| compound | symmetry | case | method | remark | result |
|---|---|---|---|---|---|
| CuCo2 | I4/mmm | - | EAM (force field) | - | elastic stiffness coefficient c44 94.49 GPa; Voigt-Reuss-Hill Poisson ratio ν_VRH 0.324; polycrystalline longitudinal elastic wave velocity vl 5.166 km/s; transverse elastic wave velocity in the polycrystal 2.638 km/s; Debye temperature (elastic) 391.5 K |
| W5Re2 | C2/m | - | DFT-PBEsol | - | density of electronic states g(E) within roughly 0.2 eV on either side of the Fermi level 0.735 states/eV per atom |
| TiHfS2Se2 | Pm | 2D form, 1 layer | PBE+D3(BJ) | doubtful | density of electronic states g(E) within roughly 0.2 eV on either side of the Fermi level 0.125 states/eV per atom |
| Pt2Ga3 | P-3m1 | (0001) surface, 10.4 Å film | DFT-PBEsol | doubtful | density of electronic states g(E) within roughly 0.2 eV on either side of the Fermi level 0.189 states/eV per atom |
| HfSi | - | (100) film, about 14 Å thick | DFT-r2SCAN | - | workfunction 2.7 eV |
| In2GaAlAs4 | Pmm2 | - | PET-OMat-S (machine-learned potential) | - | Debye temperature (elastic) 275.2 K |
| Pb3BaS2O10 | Cm | - | DFT-PBE | - | conduction-band effective mass 0.86 m_e |
| NaH4AsO5 | P21/m | - | DFT-PBEsol | - | formation energy from the elements -1.3 eV per atom |
| MoNb | Cmmm | (010) surface, 4.6 Å film | DFT-r2SCAN | - | density of electronic states g(E) within roughly 0.2 eV on either side of the Fermi level 1.032 states/eV per atom |
| Co5Fe | P-6m2 | (11-20) surface, 6.1 Å film | DFT-PBEsol | - | density of electronic states g(E) within roughly 0.2 eV on either side of the Fermi level 0.954 states/eV per atom; maximum atom-resolved spin moment 2.856 μ_B |
| strontium disilicide (SrSi2) | R-3m | (11-20) surface, 5.8 Å film | PW91 | doubtful | density of electronic states g(E) within roughly 0.2 eV on either side of the Fermi level 0.074 states/eV per atom |
| Mg3Cd3SeTe5 | Cm | - | MACE-MPA-0+D3(BJ) (machine-learned potential) | - | cell volume per atom 33 Å³ per atom |